TaRuPd₂ (111) surface in P4/mmm, terminated by TaRuPd₂ over TaRuPd₂ | r²SCAN | workfunction: 4.96 eV
L12 LiAl₃ (100) surface, terminated by 2 Al over LiAl and, on the other side, terminated by LiAl over 2 Al | r²SCAN | surface energy averaged over both terminations: 1.02 J/m^2 | directionally averaged mean tensile surface stress f: 1.3 N/m
polar orthorhombic hafnium(IV) oxide in Pca2₁, substitutional Ti impurity at the Hf site | HSE06 | zero-phonon energy for hole capture at a centre of charge -1: 3.58 eV | relaxation energy E_rel (hole capture, initial charge -1): 1.05 eV | average phonon energy for hole capture in charge state -1: 70 meV | lower bound on the electron–phonon coupling strength (Huang–Rhys S) for hole capture at defect charge -1: 15.1 | classical barrier ΔE_b for non-radiative hole capture in the -1 charge state: 1.52 eV | vertical emission energy for radiative hole capture by the -1 state: 2.53 eV
Er2HfS5 in Pnma, Er vacancy, in the growth that favours it most | r2SCAN with HSE06 band edges | formation energy E_f of the defect with charge +1 for a Fermi level at the top of the valence band: 1.17 eV | formation energy E_f of the defect with charge 0 for a Fermi level at the top of the valence band: 2.31 eV | formation energy E_f of the defect with charge -1 for a Fermi level at the top of the valence band: 2.59 eV | formation energy E_f of the defect with charge -3 for a Fermi level at the top of the valence band: 4.26 eV
ZrSiO4 in I41/amd, P on Si's site | PBE0 (remark: some electrons of P_Si(-3) may be the host's own) | E(−1/−3) - E_VBM: 6.62 eV
MgTe in F-43m, Te vacancy | HSE06 | E(+2/0) - E_VBM: 1.75 eV | E_CBM - E(+2/0): 1.58 eV | E(0/−1) - E_VBM: 2.94 eV | E_CBM - E(0/−1): 0.39 eV
LaNi₃In₆ (001) surface in Pmmn, terminated by In over 2 In | r²SCAN | workfunction: 4.41 eV
zinc-blende ZnS in F-43m, Cl on S's site next to Cl on S's site | HSE06 (remark: shallow levels aren't counted) | highest stable q: 2 e
CuIn₂PSe₂ (100) surface in I4̄m2, terminated by CuIn₂PSe₂ over CuIn₂PSe₂ | r2SCAN+rVV10 | surface energy: 0.71 J/m^2
cubic scandium sesquioxide in Ia3̄, substitutional N impurity at the O site | HSE06 | metastable E(+4/+3) - E_VBM: 1.45 eV | metastable E_CBM - E(+4/+3): 4.25 eV | metastable E(+3/+2) - E_VBM: 1.15 eV | metastable E_CBM - E(+3/+2): 4.54 eV | metastable E(+2/+1) - E_VBM: 1.87 eV | metastable E_CBM - E(+2/+1): 3.83 eV
C₁₀H₈CoN₈O₂ (100) surface in P1̄, terminated by a half-occupied layer of O₂H₂ over a half-occupied layer of H, CNH₂ (out of C₂N₂H₂), a half-occupied layer of C, H, CN (out of C₂N₂H₂), a half-occupied layer of H, H, a half-occupied layer of O₂H₂ and N, from the bulk band edges | r2SCAN+rVV10 | E_vac − E_CBM: 3.85 eV
Mg2VN3 in C2/c, (111) surface, ending in N over Mg2VN2 | r²SCAN | outward relaxation of surface N atoms relative to the slab center: 0.03 Å